Calculations on tetragonal SRO (I4/mcm, #140) (+2.4% uniaxial strain parallel to [100]) with MACE-MPA-0 (machine-learned potential) yield a strain-induced change in total energy of 2.874 meV/atom and a stress along the uniaxial loading direction (positive for tension) of 3.082 GPa.

Calculations on Nb3MoCo8 (P-4m2, #115) (3 GPa) with DFT (r2SCAN) yield an electronic density of states near the Fermi level (within about 0.4 eV) of 1.020 states/eV per atom, a spin polarisation of the electronic states near the Fermi level of -10.48 % and a highest spin magnetic moment among all atomic sites of 1.694 μB.

Calculations on PbZr3O4F6 (Fm-3m, #225) (-1.5% (001) biaxial strain) with DFT (PBEsol) yield a density of 6.854 g/cm3, a mean nearest-neighbor separation of 2.163 angstrom, a min. Pb–1NN distance of 2.511 angstrom, a maximum first-shell Pb–neighbour separation r_max of 2.511 angstrom and a strain component in the direction normal to (001) of 1.582 %.

Calculations on ordered KAgSe0.5Te0.5 (P4mm, #99) with DFT (PBEsol) yield a K0 of 29 GPa.

Calculations on ordered Hg0.5Zn0.5S (P3m1, #156) (+0.8% uniaxial strain parallel to [0001]) with PW91 (remark: without LO-TO splitting) yield an ω_max(Γ) of 328 cm⁻¹.

With DFT (r2SCAN), we obtain for Ca3BiCoO6 (R-3c, #167) a highest spin magnetic moment among all atomic sites of 0.000 μB.

With MACE-MPA-0 (machine-learned potential), we obtain for ZrGeSiO6 (P2, #3) a min. optical phonon freq. at Γ (imag. as negative) of -85.41 cm⁻¹.

With DFT-LDA, we obtain for InAl2BAs4 (P3m1) an electronic density of states near the Fermi level (within about 0.2 eV) of 0.040 states/eV per atom.

Calculations on h-boron nitride (P63/mmc, #194) (+3% uniaxial strain parallel to [1-100]) with GFN1-xTB (tight binding) yield a strain-induced change in total energy of 19.19 meV/atom and a stress along the uniaxial loading direction (positive for tension) of 22.09 GPa.

With DFT-LDA, we obtain for magnesium silicon arsenide (MgSiAs2) (Pna21, #33) a CBM effective mass of 0.37 m0.

With DFT (PBE), we obtain for MnFe2Ni3 (Pmma, #51) an electronic density of states near the Fermi level (within about 0.4 eV) of 1.026 states/eV per atom, a spin polarisation of the electronic states near the Fermi level of -12.09 % and a highest spin magnetic moment among all atomic sites of 2.653 μB.

Calculations on Si2GeSn (P-6m2) (-1.2% biaxial strain in the (0001) plane) with DFT (PBEsol) yield a theoretical energy band gap of 0.00 eV.

With DFT (PBEsol), we obtain for La2ScRuO6 (P4/mmm) an electronic density of states near the Fermi level (within about 0.2 eV) of 0.336 states/eV per atom, a spin polarisation of the electronic states near the Fermi level of -22.62 % and a highest spin magnetic moment among all atomic sites of 0.515 μB.

With DFT-LDA, we obtain for GaBNP (P-6m2, #187) a cell volume per atom of 14.7 Å^3/atom.

Calculations on ordered Hf0.75Zr0.25O2 (I-42m, #121) with SevenNet-l3i5 (machine-learned potential) yield a cell volume per atom of 11.4 Å^3/atom.

Calculations on γ-SnF2 (P41212) (-1% biaxial strain in the (001) plane) with DFT (PBEsol) yield a min. optical phonon freq. at Γ (imag. as negative) of 33.17 cm⁻¹, a mean electronic dielectric constant ε∞ of 3.719, a polarization-averaged long-wavelength refractive index of 1.929 and a refractive index difference ne − no of 0.003.